Crystal; Symmetry; System; measured; Functional; Remark; Result
tetragonal AgPdEuAs2; P4/nmm, No. 129; -; -; WC; -; largest on-site spin moment 6.704 μB
GaN; P63/mmc; -; "GaN (P63mc): electronic permittivity 5.5; GaN (hexagonal, P63mc): refractive index 2.4"; DFT-PBEsol; -; "direction-averaged optical dielectric constant 8.848; long-wavelength index of refraction (isotropic average) 2.975"
tetragonal In2PAs; P-4m2, No. 115; -; -; revPBE; -; calculated bandgap 0.2 eV
trigonal BeHgS2; P3m1, No. 156; -; -; DFT-PBEsol; -; average volume per atom 19 Å3/atom
wilkmanite (Ni3Se4); -; -; -; LAK; -; density of states within about 0.2 eV of the Fermi energy 0.551 states/eV per atom
hexagonal Co2PBr; P-6m2, No. 187; -1.5% biaxial strain in the (0001) plane; -; DFT-PBE; doubtful; density of states within about 0.2 eV of the Fermi energy 0.448 states/eV per atom
orthorhombic Ni3Pd2PtFe2; Pmm2, No. 25; -; -; PET-OMat-S (machine-learned potential); -; "modulus of rigidity (Hill average) 79.71 GPa; E_VRH 196.0 GPa"
monoclinic Ge2SiN4; Cc, No. 9; -; -; SevenNet-0 (machine-learned potential); -; average volume per atom 11 Å3/atom